Computed values

RhAl (space group Pm-3m, no. 221), vacancy-mediated manganese diffusion, replacing rhodium, with a rhodium-site vacancy as its partner / r2SCAN meta-GGA (remark: not checked against measurements; an upper bound; activation energies built on it missed their lab check) / migration barrier in all three dimensions 3.39 eV / peak energy of the highest impurity–vacancy exchange step, measured from the most strongly bound impurity–vacancy pair 2.32 eV
MoP (space group P-6m2, no. 187), interstitial iridium diffusion / r2SCAN meta-GGA (remark: not checked against measurements) / migration barrier in all three dimensions 2.03 eV / solution energy at the highest saddle point, relative to bulk Ir 7.55 eV
diffusion of the pair of substitutional Sn and a vacancy on Si sites along the (112)[1-10] symmetric tilt grain boundary in C11b MoSi2 / r2SCAN meta-GGA (remark: not checked against measurements) / migration barrier E_m, [1-10] direction 2.81 eV / migration barrier E_m, [11-1] direction 4.04 eV / lowest-direction migration energy relative to bulk 1.95 eV / migration barrier in the easiest direction minus the bulk's, plus the segregation energy -1.22 eV
diffusion of the pair of substitutional Al and a vacancy on Co sites along the Σ11 (113)[1-10] symmetric tilt grain boundary in fluorite CoSi2 / RPBE (remark: not checked against measurements; the defect's lowest form includes an antisite, and might come apart; a path might leave an antisite behind; may depend on the cell's width; a lower path may exist) / migration barrier E_m, [1-10] direction 3.21 eV / migration barrier E_m, [33-2] direction 3.21 eV / lowest-direction migration energy relative to bulk 0.87 eV / migration barrier in the easiest direction minus the bulk's, plus the segregation energy -0.89 eV